crystal & space group & system & functional & remark & result \\
\hline
cubic AuPdZn2 & Fm-3m, no. 225 & (1 1 0) facet, 8.8 Å film & DFT (LDA) & doubtful: it includes the strain energy of another functional's geometry & γ_surf 1.68 J/m2 \\
trigonal MgZn2O3 & P3m1, no. 156 & N substitutional on O (next to 3 Mg and 1 Zn), 1 in 12 & DFT (r2SCAN) & - & lattice parameter a 3.229 Å; c-axis length 7.936 Å; ⟨dNN⟩ (dopant site, 4-fold coordination) 2.002 Å; volume change per atom 0.883 % \\
rhombohedral PbSnSTe & R3m, no. 160 & (11-20) facet, 6.6 Å film & DFT-PBE & - & average nearest-neighbor distance 2.742 Å; separation of the film's two opposite outermost atomic planes 4.616 Å; shortest nearest-neighbor distance 2.554 Å \\
monoclinic ordered Sc0.125Ga0.125Al0.75N & C2/m, no. 12 & C substitutional on N (next to 4 Al and 2 Ga), 4.17% C & WC & doubtful: the moment doesn't fit the electron count, so bands are partly filled on this k-mesh & total magnetization of the cell 0.852 μ_B; maximum site-projected spin moment 0.277 μ_B \\
A-type Sc2O3 & - & (10-11) facet, 10.3 Å film & DFT-PBE & doubtful: it includes the strain energy of another functional's geometry & γ_surf 1.91 J/m2 \\
rhombohedral ordered In0.5Ga0.5S0.5Se0.5 & R3m, no. 160 & - & PBE+D3(BJ) & - & heat of formation -0.56 eV atom⁻¹ \\
hexagonal CrTaSe4 & P-6m2, no. 187 & - & DFT-PBEsol & doubtful & density of states N(E) averaged over approximately EF ± 0.4 eV 0.476 states/eV per atom \\
orthorhombic AgPb4 & Ccce, no. 68 & - & DFT-PBEsol & - & mean atomic volume 28.1 Å3/atom \\
monoclinic ordered W0.5Mo0.5Si2 & P21/m, no. 11 & Bi substitutional on Si (next to 3 Mo, 5 Si and 2 W), 12.5% Bi & DFT-PBEsol & - & density of states N(E) averaged over approximately EF ± 0.4 eV 0.244 states/eV per atom \\
rhombohedral RuCuAl4 & R-3m, no. 166 & Sn substitutional on Al (10-fold site), 1 in 16 & DFT-PBEsol & - & lattice parameter a 4.065 Å; c-axis length 20.65 Å; ⟨dNN⟩ (dopant site, 10-fold coordination) 2.805 Å; volume change per atom 1.079 % \\
B2 CoFe & - & (1 1 0) facet, 5.9 Å film & DFT (r2SCAN) & - & electron work function 4.94 eV \\
zinc-blende GeC & - & P substitutional on C, 6.25% P & DFT (r2SCAN) & doubtful & total magnetization of the cell 0.110 μ_B; maximum site-projected spin moment 0.004 μ_B \\